Calculated properties

At the r2SCAN+rVV10 level, CaLaOSb in No. 129 shows a volume of 24.4 Å³/atom.